Computed values

RPBE on r2SCAN+rVV10 geometries predicts that a shorted MIM capacitor with a monoclinic (P21/c) ZrO₂(001) dielectric and Pt(110) electrodes (8 cation planes, clamped to the polar-phase lattice, diad axis a along the polar phase's long axis, fcc platinum electrodes lattice-matched to the film, ideally abrupt, monodomain) (remark: not checked against measurements; the electrode is strained by up to 5.3%; an electrode reconstructed) has a magnitude of the out-of-plane electric field in the film of 0.8 MV/cm.

RPBE on r2SCAN+rVV10 geometries predicts that a shorted capacitor of polar (Pca21) Hf0.5Zr0.5O2 (001) between B-ended TiB2(0001) electrodes (8 cation planes thick, ordered alloy, AlB2-type TiB2 strained to fit the film, abrupt single-domain model, polarization counted from cubic fluorite) (remark: not checked against measurements) has an out-of-plane electric field in the film (negative when opposite to the polarization) of 5.6 MV/cm.

r2SCAN+rVV10 gives a ferroelectric Pca2_1 HfO₂(001) film sandwiched between N-terminated HfN(111) electrodes under short-circuit conditions (8-cation-layer film, NaCl-type HfN coherently strained to it, single domain, atomically abrupt interfaces, cubic fluorite as the polarization reference) (remark: not checked against measurements; the electrode is strained by up to 5.8%; an electrode reconstructed) an out-of-plane electric field in the film (negative when opposite to the polarization) of 1.6 MV/cm.

r2SCAN+rVV10 gives a slab of hexagonal wurtzite Al₀.₆₇Sc₀.₃₃N(0001) in contact on both sides with the (0001) surface of short-circuited ruthenium electrodes (8 cation planes thick, ordered alloy with zigzag chains of the rarer cation, hcp Ru strained to fit the film, abrupt single-domain model, with 1/3 N removed for each outermost cation at its top interface, polarized toward the top interface) (remark: not checked against measurements) an out-of-plane electric field in the film (negative when opposite to the polarization) of -3.0 MV/cm.

r2SCAN+rVV10 gives a wurtzite AlN(0001) thin-film capacitor with its top and bottom Pt(111) electrodes shorted together (8 cation planes thick, fcc Pt strained to fit the film, abrupt single-domain model, with 1/3 H added for each outermost cation at its top interface, polarized away from the top interface) (remark: not checked against measurements; an electrode reconstructed) an out-of-plane electric field in the film (negative when opposite to the polarization) of 0.8 MV/cm.

r2SCAN+rVV10 predicts that a wurtzite Al₀.₆₇Sc₀.₃₃N(0001) thin-film capacitor with its top and bottom Pt(111) electrodes shorted together (8 cation planes thick, ordered alloy with zigzag chains of the rarer cation, fcc Pt strained to fit the film, single domain, with 1/3 F added for each outermost cation at its top interface, polarized toward the top interface) (remark: not checked against measurements) has an out-of-plane electric field in the film (negative when opposite to the polarization) of -4.6 MV/cm.

LDA on r2SCAN+rVV10 geometries predicts that a short-circuited W(110)/HfO₂(001)/W(110) capacitor with a polar Pca2_1 film (8 cation planes thick, bcc W strained to fit the film, abrupt single-domain model, polarization counted from cubic fluorite, with 1/2 O added and 1/2 H added for each outermost cation at its top interface, polarized toward the top interface) (remark: not checked against measurements) has an out-of-plane electric field in the film (negative when opposite to the polarization) of 1.5 MV/cm.

PBEsol on r2SCAN+rVV10 geometries gives a short-circuited Ru(0001)/Hf₀.₅Zr₀.₅O₂(111)/Ru(0001) capacitor with a polar Pca2_1 film (6 cation planes, ordered alloy, hcp Ru strained to fit the film, single-domain abrupt model, P vs cubic fluorite, top-interface electrode layer of W instead of Ru, P↑ toward the top) (remark: not checked against measurements; the film became distorted at an interface) an out-of-plane electric field in the film (negative when opposite to the polarization) of -3.0 MV/cm.

r2SCAN+rVV10 gives a shorted capacitor of polar (Pca21) Hf0.5Zr0.5O2 (001) between W(110) electrodes (8 cation planes thick, ordered alloy, bcc W strained to fit the film, abrupt single-domain model, polarization counted from cubic fluorite, with 1/2 O removed and 1/2 N added for each outermost cation at its top interface, polarized toward the top interface) (remark: not checked against measurements) an out-of-plane electric field in the film (negative when opposite to the polarization) of -1.2 MV/cm.

RPBE on r2SCAN+rVV10 geometries gives a ferroelectric Pca2_1 Hf₀.₅Zr₀.₅O₂(001) film sandwiched between N-terminated ZrN(111) electrodes under short-circuit conditions (abrupt monodomain MFM stack, ordered alloy of 8 cation layers, rs-ZrN strained to the ferroelectric's lattice, P with respect to cubic fluorite) (remark: not checked against measurements; the electrode is strained by up to 6.7%; an electrode reconstructed) an out-of-plane electric field in the film (negative when opposite to the polarization) of 2.8 MV/cm.

RPBE on r2SCAN+rVV10 geometries predicts that a shorted metal/ferroelectric/metal capacitor with a tetragonal BaTiO₃ (001) film (space group P4mm) between a SrO-ended SrRuO₃(001) bottom contact and an Au(001) top contact (17 cation layers ending in TiO₂, cubic perovskite SrRuO₃ and fcc Au coherently strained to the film, ideal abrupt interfaces, single-domain, P ↓ spontaneously reversed from P ↑) (remark: not checked against measurements; sensitive to the k-mesh; a band edge is near the Fermi level in r2SCAN+rVV10, so carriers may spill into the film) has an out-of-plane electric field in the film (negative when opposite to the polarization) of -0.2 MV/cm.

PBEsol on r2SCAN+rVV10 geometries predicts that a shorted capacitor of polar (Pca21) Hf0.5Zr0.5O2 (111) between Rh(111) electrodes (6 cation planes thick, ordered alloy, fcc Rh strained to fit the film, abrupt single-domain model, polarization counted from cubic fluorite, with 1/2 H added for each outermost cation at its top interface, polarized away from the top interface) (remark: not checked against measurements) has an out-of-plane electric field in the film (negative when opposite to the polarization) of 0.2 MV/cm.

LDA on r2SCAN+rVV10 geometries predicts that a short-circuited Mo(110)/ZrO₂(001)/Mo(110) capacitor with a polar Pca2_1 film (8 cation planes thick, bcc Mo strained to fit the film, abrupt single-domain model, polarization counted from cubic fluorite, with 1/2 N added for each outermost cation at its top interface, polarized away from the top interface) (remark: not checked against measurements) has an out-of-plane electric field in the film (negative when opposite to the polarization) of -0.4 MV/cm.

RPBE on r2SCAN+rVV10 geometries predicts that a short-circuited SrMoO₃/KNbO₃/SrMoO₃ (001) capacitor with a tetragonal P4mm film and SrO-terminated electrodes (17 cation planes thick, ending in NbO2, cubic perovskite SrMoO3 strained to fit the film, started as one domain, polarity named as it started) (remark: not checked against measurements; the film split into two opposed domains, so its polarization and field are only means; sensitive to the k-mesh; carriers spilled into the film in r2SCAN+rVV10, so barriers and fields reflect a pinned band edge, not the interface; rough, as the potential in the film isn't linear) has an out-of-plane electric field in the film (negative when opposite to the polarization) of 0.0 MV/cm.